Simulation summary

With r2SCAN+rVV10, we obtain for tetragonal ZrAsP (P4/nmm, No. 129) a net magnetic moment μ of 0.0 μB per atom.
Calculations on hexagonal AuTa5C4 (P63/mmc, No. 194) with r2SCAN yield a net magnetic moment μ of 0.0 μB per atom.
Calculations on cubic MoHf3N6 (Ia-3, No. 206) with r2SCAN yield a net magnetic moment μ of 0.0 μB per atom.
Calculations on trigonal tungstic oxide (P31c, No. 159) with r2SCAN+rVV10 yield a net magnetic moment μ of 0.0 μB per atom.
Calculations on monoclinic TcKPO5 (C2, No. 5) with HSE06 yield a net magnetic moment μ of 0.0 μB per atom.
With r2SCAN+U, we obtain for rhombohedral PdNiO3 (R-3, No. 148) a net magnetic moment μ of 0.0 μB per atom.
With r2SCAN+rVV10, we obtain for Cu2CdMn3O8 (P4332) a net magnetic moment μ of 0.6 μB per atom.
With r2SCAN+rVV10, we obtain for tetragonal In2AgAsTe2 (I-4m2, No. 119) a net magnetic moment μ of 0.0 μB per atom.